Computed values

alpha-alumina, pair made of Hf incorporated on the Al sublattice and a H interstitial, q = -1, C1 with pseudo-C3 symmetry / PBEsol at r²SCAN's lattice / H-Al bond distance at the defect site: 1.706 Å
rutile-structured TiO2 with Ti-site Sn substitution (1 in 16 f.u.), stress-free, space group Fmmm, the ideal rutile cell's axes a ≤ b, single domain at 0 K and fixed strain / r²SCAN+rVV10 with PBEsol's Born charges and ε∞ (remark: this method missed its lab check; functionals disagree over twofold along one direction; functionals disagree on whether it's polar; undoped rutile TiO2 comes out much too soft) / directionally averaged static relative permittivity εr: 560 / εa(0): 580 / static dielectric constant along b: 580 / static k value in the c direction: 520
the reaction SiHI2* → SiHI* + I* on Si-terminated tetragonal MoSi2(112) / harmonic transition-state theory on rev-vdW-DF2 (remark: this method missed its lab check on barriers) / log10 of the forward rate constant in s⁻¹ at 200 °C: 12.3 / log10 of the forward rate constant in s⁻¹ at 300 °C: 12.3 / log10 of the forward rate constant in s⁻¹ at 400 °C: 12.3 / log10(k_rev/s⁻¹) at 300 °C, per site at unit coverages: 8.0
the gas-phase reaction AlH2(NMe2) → AlH(NMe2) + H / a collision-limit estimate on ωB97M-V//PBE0-D3(BJ) (remark: not checked against measurements) / log10 k∞ (s⁻¹), upper bound, 200 °C: -23.6 / log10 k∞ (s⁻¹), upper bound, 300 °C: -16.5 / log10 k∞ (s⁻¹), upper bound, 400 °C: -11.6
an O vacancy near the interface of amorphous Hf0.5Zr0.5O2 on amorphous SiO2, 0.3 Å into the amorphous Hf0.5Zr0.5O2 from interface 1, at a site bonded to 1 Si + 1 Zr, Fermi level at the VBM of amorphous Hf0.5Zr0.5O2, against O2 molecules / HISS (remark: one site in one model; not checked against measurements) / formation energy of the defect with charge q = +1: 2.78 eV / formation energy of the defect with charge q = 0: 5.80 eV
180° domain boundary on (10-10) in wurtzite Al0.926Sc0.037B0.037N, IDB* boundary (zigzag), random-alloy model with 216 sites, one configuration only / r²SCAN on r²SCAN+rVV10 geometries (remark: not checked against measurements) / domain-wall energy: 230 mJ/m² / average activation energy per unit wall area for moving a flat domain wall by one step: 521 mJ/m²
L12 YIn3 / r²SCAN (remark: not checked against measurements) / open-sheet share of the Fermi surface area: 79 % / relative Fermi surface area of closed electron-like pockets: 21 %
Ir(111), with a quarter layer of O in fcc hollows (2×2), C atom (bonded to O and S, and to Ir of the surface) of intact adsorbed COS, coverage 0.98 per nm² / PBEsol ΔSCF on r²SCAN+rVV10 geometries (remark: not checked against measurements; at best metastable, as a reacted form is lower) / carbon 1s binding energy plus the work function of the adsorbate-free surface, relative to the 1s binding energy of carbon bonded to oxygen and sulfur in COS vapor: -3.81 eV
gas-phase dissociative attachment (e + In(O2CH)3 → O2CH⁻ + In(O2CH)2) / B2GP-PLYP-D3(BJ)//ωB97X-D3(BJ) (remark: not checked against measurements) / thermochemical onset at 0 K: 0.69 eV
the gas-phase reaction Co(iPr-amd)3 → Co(iPr-amd)2 + iPr-amd, iPr-amd: N,N'-diisopropylacetamidinato / ωB97M(2)//PBE0-D3(BJ) (remark: not checked against measurements; the functionals disagree widely; far from the other functionals) / bond-breaking enthalpy at 298 K: 240.5 kJ mol⁻¹
a-InGaZnO4 at a low density of 5.53 g/cm³, O atom (bonded to 1 In, 1 Ga and 1 Zn; 2.55 Å from the defect) at an O vacancy holding two H (charge 0; as two H on metals; the missing O was bonded to 2 In and 2 Zn; nearest metals In at 2.0 Å, Zn at 2.2 Å, In at 2.3 Å, Zn at 2.5 Å and Zn at 3.5 Å) / r²SCAN (remark: not checked against measurements; a learned potential made the glass; with the core hole its sign may differ) / initial-state oxygen 1s core-electron binding energy minus its mean value in the film without defects: 0.00 eV / initial-state O 1s core-level binding energy shift relative to the same atom in the defect-free structure: -0.12 eV
gaseous Rh(MeCp)⁻, quartet, anion of: (methylcyclopentadienyl)rhodium / B2GP-PLYP-D3(BJ)//ωB97X-D3(BJ) (remark: the doublet is spin-contaminated, so the true gap may differ much) / electronic energy of the S = 1/2 state relative to the S = 3/2 state: 0.36 eV
clean Si(100)-p(2×2) surface with asymmetric dimers, surface Si atom (bonded to 3 Si, and to C of the adsorbate; 0.2 Å below the adsorbate-free surface's top heavy atom) beside reacted SiMe3(OMe) (split into C3H9OSi (on Si) and CH3 (on Si)), at a coverage of 0.85/nm² / HSE06 ΔSCF on r²SCAN+rVV10 geometries (remark: its lab check passed, but had no case like this; other products may be lower) / Si 2p3/2 core ionization energy (relative to the vacuum level of the surface with no adsorbate, calibrated using one experimental peak): 104.30 eV / Si 2p3/2 CLS relative to the substrate component: 0.01 eV
gas-phase reaction Te(NEtMe)2 + H2O → Te(NEtMe)(OH) + HNEtMe / ωB97M-V//PBE0-D3(BJ) (remark: not checked against measurements; the barrier from the reactants' complex may be much higher) / single-step enthalpy barrier at 298 K from separated reactants: 33.9 kJ mol⁻¹ / Δ‡G (one step, 298 K, 1 bar, from separated reactants): 80 kJ mol⁻¹ / Δ‡G (one step, 500 K, 1 bar, from separated reactants): 111 kJ mol⁻¹ / Δ‡G (one step, 700 K, 1 bar, from separated reactants): 142 kJ mol⁻¹
elementary step Ru(CH2C(CH)CH2)(ads) → Ru(ads) + CH2C(CH)CH2(ads) on the Ru(10-15) surface / non-spin-polarized r²SCAN+rVV10//rev-vdW-DF2 in VASP (remark: the same calculation in rev-vdW-DF2 missed its lab check; these minima needn't be the lowest) / activation barrier of the forward step, referenced to the local minimum just before the saddle point: 0.596 eV / ETS − E(local minimum just after the TS): 0.063 eV
rock-salt phase of AlN containing 4.17 at.% Be (cation basis) and 4.17 at.% O (anion basis), zero external stress, random alloy modelled by one Al46Be2N46O2 SQS / LDA (remark: not checked against measurements) / lattice parameter a: 4.003 Å